Calculated properties

When B diffusion away from the bulk at the Si-terminated NiSi2(111) surface (2.0 B atoms/nm², from its most stable site up to 2.58 Å deep to that on the surface) is calculated with rev-vdW-DF2 (remark: not checked against measurements; a host atom moved far off its site; metastable, as a structure with a displaced host atom lies lower; a lower route may have been missed; a lower minimum on the inner side makes the barrier from there higher; rough, as the saddle is mainly a motion of other atoms; the saddle leads to a state with a displaced host atom), the ZPE-corrected barrier minus uncorrected barrier is -0.03 eV and the kinetic prefactor (300 °C) is 8.3e+12 s⁻¹.
We ran rev-vdW-DF2 on N diffusion away from the bulk at the Si-terminated ZrSi2(021) surface (axes c < a < b, the most weakly bound atom of an adsorbed layer of 4.9 N atoms/nm² (3 per cell), with the others left on the surface, from its most stable site up to 2.58 Å deep to that on the surface) (remark: not checked against measurements; the highest saddle may be that of a move along the surface) and found that its ZPE-corrected barrier minus uncorrected barrier is -0.03 eV and its kinetic prefactor (300 °C) is 8.3e+12 s⁻¹.